Computed values

At the r2SCAN molecular dynamics level, one impact of a neutral 25 eV Ar atom on AlN(0001) with 3/4 ML NH$_2$ and 1/4 ML NH$_3$ on the Al top layer (incident along the normal, on a line that passes 0.88 Å from H 0.5 Å above the top and 0.77 Å from H 0.3 Å above the top, slab temperature 0 K, depth below the host's uppermost atom (above it counts as negative)) (remark: the total energy wasn't well conserved; one trajectory, not a mean) shows a gain in potential energy (at 1.2 fs) of -0.02 eV, a gain in potential energy (at 7.1 fs) of 0.24 eV, a gain in potential energy (at 13 fs) of 2.45 eV, a gain in potential energy (at 20.4 fs) of 9.20 eV, a gain in potential energy (at 35.5 fs) of 9.88 eV and a gain in potential energy (at 71.1 fs) of 17.55 eV.
At the HSE level, Cd on Ga's site next to interstitial Ga in wurtzite GaN [P63mc] (in its lowest form at each charge) (remark: not checked against measurements) shows a transition level above the valence band top at a hydrostatic volume change of -1.5% (+2/0) of 2.797 eV, a transition level above the valence band top at a hydrostatic volume change of +1.5% (+2/0) of 2.712 eV, a transition level above the valence band top at -2% biaxial strain in the (001) plane (+2/0) of 2.611 eV, a transition level above the valence band top at +2% biaxial strain in the (001) plane (+2/0) of 2.713 eV, a transition level above the valence band top at -1% strain under uniaxial stress along [100] in the most favourable orientation (+2/0) of 2.694 eV and a transition level above the valence band top at +1% strain under uniaxial stress along [100] in the most favourable orientation (+2/0) of 2.723 eV.
According to HSE, N substituting for O complexed with N substituting for O (N$_{\mathrm{O}}$–N$_{\mathrm{O}}$) in theta-aluminium oxide (charge +1, spin 1/2, on the O site with 3 Al at a mean 1.79 Å and the O site with 3 Al at a mean 1.79 Å, about C2h symmetry, nucleus: O with 3 Al at 1.75 to 1.89 Å, 2.98 Å from the atom with the most spin, mean of 4 alike) (remark: this charge is never the stable one) has an isotropic ¹⁷O hyperfine coupling a of -3.85 MHz, an axial ¹⁷O hyperfine coupling b (A∥ = a + 2b) of -2.01 MHz, a quadrupole coupling eQVzz/h of ¹⁷O of 4.33 MHz, a field-gradient asymmetry η of 0.25, a net spin on the atom (in its Voronoi cell) of 0.010 electrons and a net s spin on the atom (in its PAW sphere) of 0.001 electrons.
According to r²SCAN, diffusion of interstitial Ru in cubic yttrium(III) oxide [#206] (path: the lowest for long-range travel, charge +2) (remark: a change of spin could lower the barrier; the supercell may bias an open shell's anisotropy; a doubtful electronic state; not checked against measurements) has a migration barrier at a hydrostatic volume change of -1.5% of 3.091 eV, a migration barrier at a hydrostatic volume change of +1.5% of 3.015 eV, a migration barrier at -2% biaxial strain in the (001) plane in the most favourable orientation of 2.810 eV, a migration barrier at +2% biaxial strain in the (001) plane in the most favourable orientation of 2.638 eV, a migration barrier at -1% strain under uniaxial stress along [110] in the most favourable orientation of 2.979 eV and a migration barrier at +1% strain under uniaxial stress along [110] in the most favourable orientation of 2.918 eV.
At the DD-PBE0 on HSE06 geometries level, Pt on Si's site in 4H-SiC [P63mc] (4H polytype, charge -1, spin 3/2, on the hexagonal site of Si, about C3v symmetry) shows a net spin on all the C atoms of 1.53 electrons, a net spin on all the Pt atoms of 1.02 electrons and a net spin on all the Si atoms of 0.45 electrons.
At the r2SCAN+rVV10 on rev-vdW-DF2 geometries level, an ordered monolayer of the carboxylic acid C12H22O2 (R-COOH → RCOO* + ½ H2, R = undec-10-enyl) on pristine W(110) (4.04 molecules/nm², 2 per cell) (remark: not checked against measurements) shows a work function of the uncoated surface of 5.02 eV.
At the r2SCAN+rVV10 level, SrTiO$_3$ (perovskite, 8 f.u. cell, 6 Nd in place of Sr, 6 Al in place of Ti) (one quasi-random cell, stress-free, space group Amm2) (remark: not checked against measurements) shows a mean bond length of Ti of 1.931 Å, a shortest bond of Ti of 1.913 Å, an effective coordination number of Ti of 6, a largest displacement of Ti from its ideal site of 0.02 Å and a largest displacement of O from its ideal site of 0.41 Å.
According to HSE06-D3(BJ)//r2SCAN+rVV10, the reaction Zn* + 2 F* + HBr(g) → ZnFBr(g) + HF(g) at the added Zn atom (originally bonded to 5 F) on ZnF$_2$(110) carrying one additional ZnF$_2$ formula unit (simulation cell with a 1.65 nm² cross-section parallel to the surface) (remark: r2SCAN+rVV10 missed its lab check on which materials etch) has an overall reaction energy per atom removed of 1.23 eV.
At the HSE level, the In vacancy complexed with Se substituting for P (V$_{\mathrm{In}}$–Se$_{\mathrm{P}}$) in cubic indium(III) phosphide [#216] (charge -1, spin 1/2, about Cs symmetry, nucleus: P with 4 In at 2.56 to 2.57 Å, 4.05 Å from the atom with the most spin) (remark: the isotropic part lacks core polarization) shows a principal ³¹P hyperfine value (smallest in size) of 16.5 MHz, a principal ³¹P hyperfine value (middle in size) of 17.1 MHz and a principal ³¹P hyperfine value (largest in size) of 59.7 MHz.
According to HSE, Si on Al's site near the interface of amorphous Al2O3 on amorphous SiO2 (1.7 Å into the amorphous Al2O3 from interface 2, at a site bonded to 4 O, Fermi level at the VBM of amorphous Al2O3, against Si and fcc Al) (remark: one site in one model; includes a wider rearrangement of the stack; not converged with the cell's size; an unsure charge correction; a hybrid's energy for a metal is a doubtful reference; not checked against measurements) has a formation energy (charge -1) of 6.68 eV.
According to LAK on r2SCAN geometries, ZnO:I (P6₃mc) with [I] = 5.9×10²⁰ cm⁻³ (1.39% of O sites) (periodically doped with neutral impurities, r2SCAN cell parameters from before doping, excluding SOC) (remark: the same calculation in HSE06 missed its lab check) has an optical effective mass along c (undoped host with as many electrons in rigid bands) of 0.389 m_e and an optical effective mass perpendicular to c (undoped host with as many electrons in rigid bands) of 0.403 m_e.
According to r2SCAN+rVV10 on rev-vdW-DF2 geometries, an ordered monolayer of the thiol C6H6S (R-SH → RS* + ½ H2, R = phenyl) on bare WC(0001), ending in W (3.9 molecules/nm², 2 per cell) (remark: not checked against measurements; a ring has leant over, and binds through its carbons) has a reaction energy per molecule (from the uncoated surface and the gas, negative if favourable) of -3.04 eV.
At the r²SCAN level, an In atom (bonded to 4 O; 3.96 Å from the defect) at an O vacancy with one H 3.2 Å away (charge -1; as H on metal; the missing O was bonded to 4 In; the metals nearest to the vacant site are In at 1.8 Å, In at 1.8 Å, In at 2.4 Å, In at 3.8 Å and In at 3.8 Å) in In-Ga-O in the amorphous phase (In:Ga at. ratio 3:1) (remark: not checked against measurements; a learned potential made the glass; metals trap two of the electrons, and in HSE06 such forms are almost never as stable as charge +1; without the cell's charged background, about 0.2 eV higher per unit of positive charge; with the core hole its sign may differ) shows an initial-state In 1s binding-energy shift (relative to its element's mean in the defect-free film) of -0.05 eV and an initial-state In 1s binding-energy shift (relative to the same atom without the defect) of -0.29 eV.
At the HSE06 on r2SCAN geometries level, an O atom (bonded to 1 In and 3 Zn; 3.40 Å from the defect) at an O vacancy holding one H (charge -1; as H on metal; the missing O was bonded to 1 In and 3 Zn; nearest metals Zn at 1.9 Å, Zn at 2.1 Å, Zn at 2.1 Å, In at 2.2 Å and Zn at 3.1 Å) in In-Zn-O in the amorphous phase (In:Zn at. ratio 1:3) (remark: such values missed their lab check; a learned potential made the glass; it may ionize in a larger cell; metals trap two of the electrons, and in HSE06 such forms are almost never as stable as charge +1; the sign means little, as η is near 1) shows a quadrupole coupling C_Q of ¹⁷O of 2.12 MHz.
At the harmonic transition-state theory on rev-vdW-DF2 level, the reaction WOCl4* → WOCl3* + Cl* on Si-terminated tetragonal WSi2(112) precovered with 3.2 N(CH3)2 per nm² (1.24 nm² cell) (remark: this method missed its lab check on clean surfaces' barriers; the layer rearranges into a higher form than its reference, and a lower one may exist; may be too fast, as any rise to the separated fragments isn't counted) shows a log10 of the forward rate constant in s⁻¹ (200 °C) of 1.4, a log10 of the forward rate constant in s⁻¹ (300 °C) of 3.4 and a log10 of the forward rate constant in s⁻¹ (400 °C) of 4.8.
At the HSE06 on r2SCAN geometries level, a Ga atom (bonded to 4 O; 3.42 Å from the defect) at an O vacancy (charge +2; the missing O was bonded to 2 Ga and 1 Zn; nearest metals Ga at 2.3 Å, Zn at 2.3 Å, Ga at 2.4 Å, Ga at 3.1 Å and Ga at 3.4 Å) in Ga-Zn-O in the amorphous phase (Ga:Zn at. ratio 2:1) (remark: such values missed their lab check; a learned potential made the glass) shows a quadrupole coupling C_Q of ⁷¹Ga of 18.1 MHz.
At the r2SCAN+rVV10 level, Hf$_{0.5}$Zr$_{0.5}$O$_2$:(Ba,W) in the polar Pca2₁ phase, on 6.25% and 6.25% of cation sites respectively (zero stress, one Hf$_{14}$Zr$_{14}$Ba$_2$W$_2$O$_{64}$ special quasirandom structure (SQS)) shows a mean Bader charge of Ba of 1.55 e, a mean Bader charge of Hf of 2.72 e, a mean Bader charge of Zr of 2.69 e, a mean Bader charge of W of 3.12 e and a mean Bader charge of O of -1.33 e.
At the PBEsol ΔSCF on r2SCAN+rVV10 geometries level, a Hf atom (in Cl3Hf; bonded to 3 Cl, and to 2 O of the surface) of reacted HfCl4 (split into Cl3Hf (on Hf and O) and Cl (on Hf)) on clean amorphous HfO$_2$ (surface concentration Γ = 0.84 nm⁻²) (remark: its lab check passed, but had no case like this; one small patch, and a learned potential made the glass; other products may be lower; less sure for a transition metal in a compound) shows a core-level Hf 4f7/2 binding-energy shift (relative to the substrate's own line) of 0.51 eV.
At the HSE level, Pd$_3$Be [#63] (remark: not checked against measurements) shows a Fermi surface area summed over both spins of 25.5 Å⁻², a mean Fermi velocity of 9.24 ×10⁵ m/s and a density of states at the Fermi level of 0.228 states/(eV atom).
At the rev-vdW-DF2 with spin-orbit coupling level, an antiparallel bilayer of MgBr2 on SnSe2 in AbC BaC stacking (sites lettered from the bottom, anions in capitals, strained to a common lattice) (remark: not checked against measurements) shows a valence band maximum relative to the vacuum above (at Γ) of -5.954 eV, a share of the valence band maximum on layer 1 from the bottom of 100 %, a share of the valence band maximum on layer 2 from the bottom of 0.00 %, a conduction band minimum relative to the vacuum above (at M) of -5.323 eV, a share of the conduction band minimum on layer 1 from the bottom of 99 % and a share of the conduction band minimum on layer 2 from the bottom of 1 %.
At the TASK level, F on N's site near the interface of Al2O3 on GaN(0001) (6.2 Å into the GaN from interface 1, the Ga face, (0001), of GaN against Al2O3) (remark: one site in one model; the same calculation in HSE06 missed its lab check) shows a transition level above valence band of GaN (+2/0) of 2.33 eV.
At the ωB97X-D3(BJ) level, the ligand-exchange pathway from MoH(O)$_2$Cl + AlH$_3$ to MoH$_2$(O)$_2$ + AlH$_2$Cl in the gas phase shows a Mo-H distance (new bond in the first product) of 1.72 Å, a Mo-H Mayer bond order (new bond in the first product) of 0.94, a Hirshfeld charge on the Mo in the first product of 0.86 e, a Al-Cl distance (new bond in the second product) of 2.10 Å, a Al-Cl Mayer bond order (new bond in the second product) of 1.18 and a Hirshfeld charge on the Al in the second product of 0.52 e.
According to PBEsol on HSE06 geometries, Pd substituting for Zn (Pd$_{\mathrm{Zn}}$) in wurtzite zinc(II) oxide (charge +2, spin 1, about C3v symmetry, nucleus: Zn with 4 O at 1.94 to 2.01 Å, 3.37 Å from the atom with the most spin, mean of 6 alike) (remark: the isotropic part lacks core polarization) has an isotropic ⁶⁷Zn hyperfine coupling a of -2.07 MHz and an axial ⁶⁷Zn hyperfine coupling b (A∥ = a + 2b) of 1.02 MHz.
At the HSE06 on r2SCAN geometries level, an O atom (bonded to 4 Zn; 3.86 Å from the defect) at an O vacancy with one H 3.5 Å away (charge -1; as H on metal; the missing O was bonded to 1 In and 3 Zn; the metals nearest to the vacant site are In at 1.6 Å, Zn at 1.9 Å, Zn at 2.6 Å, Zn at 2.6 Å and Zn at 3.0 Å) in In-Zn-O in the amorphous phase (In:Zn at. ratio 1:5) (remark: such values missed their lab check; a learned potential made the glass; metals trap two of the electrons, and in HSE06 such forms are almost never as stable as charge +1; includes a lasting rearrangement of the glass) shows a quadrupole coupling C_Q of ¹⁷O of 1.44 MHz.